Computed values

formula & case & theory & remark & core-level Zn 2p3/2 binding energy (from the vacuum level of the adsorbate-free surface, calibrated to one measured line) [eV] \\
\hline
bare wurtzite ZnO(10-10) & surface Zn atom (bonded to 3 O, and to N of the adsorbate; 0.3 Å above the adsorbate-free surface's top heavy atom) beside the adsorbed product of the step SiH2(NEt2)2 → SiH2(NEt2)* + NEt2*, coverage 0.75 per nm² & PBEsol ΔSCF on r2SCAN+rVV10 geometries & its lab check passed, but had no case like this; its calibration, in a metal, may not carry over; the product may have lower forms & 1026.88 \\